Simulation summary

crystal	space group	case	method	result
Ti4TaGa4Al	C2/m	+2% uniaxial strain along [001], other dimensions held	SevenNet-l3i5 (machine-learned potential)	strain energy per atom 2.833 meV/atom; uniaxial stress σ (positive in tension) 2.714 GPa
MgZn5O6	Cm	-0.8% biaxial strain in the (001) plane	SevenNet-l3i5 (machine-learned potential)	strain energy per atom 0.819 meV/atom; mean in-plane stress σ_∥ (positive = tensile) -1.328 GPa
Ba2ZnN2	I4/mmm	-3% biaxial strain in the (100) plane	PBEsol	strain energy per atom 15.83 meV/atom; mean in-plane stress σ_∥ (positive = tensile) -3.844 GPa
AgCu	P3m1	-0.75% biaxial strain in the (11-20) plane	EAM (force field)	strain energy per atom 1.019 meV/atom; mean in-plane stress σ_∥ (positive = tensile) -1.463 GPa
Co2Ni3Si10	I4/mmm	-1.5% biaxial strain in the (001) plane	GFN1-xTB (tight binding)	strain energy per atom 1.270 meV/atom; mean in-plane stress σ_∥ (positive = tensile) -0.340 GPa
Al4Sb3As	Amm2	+0.8% biaxial strain in the (001) plane	PBE	strain energy per atom 0.910 meV/atom; mean in-plane stress σ_∥ (positive = tensile) 0.655 GPa
Ba2LaCu2TlO7	Pmm2	+1% uniaxial strain along [001]	PBEsol	strain energy per atom 0.553 meV/atom; uniaxial stress σ (positive in tension) 1.251 GPa
BaSrTi2O6	P4mm	+2% biaxial strain in the (110) plane, other dimensions held	PET-OMAD-S (machine-learned potential)	strain energy per atom 9.127 meV/atom; mean in-plane stress σ_∥ (positive = tensile) 5.666 GPa
Ca2SnO4	Pbam	+3.6% shear strain between [100] and [010]	rigid-ion Morse (force field)	strain energy per atom 4.096 meV/atom; shearing stress (τ) 2.757 GPa
ZrTiSn2	Pmn21	-2.25% biaxial strain in the (010) plane, other dimensions held	r2SCAN	strain energy per atom 16.72 meV/atom; mean in-plane stress σ_∥ (positive = tensile) -5.834 GPa
CuAu-I ordered InGaAs2	P-4m2	-1.5% biaxial strain in the (001) plane	PBE+D3(BJ)	strain energy per atom 4.058 meV/atom; mean in-plane stress σ_∥ (positive = tensile) -1.367 GPa
colquiriite-type LiCaCrF6	-	+6.75% shear strain between [1-100] and [0001]	PET-OMat-S+D3(BJ) (machine-learned potential)	strain energy per atom 8.321 meV/atom; shearing stress (τ) 3.115 GPa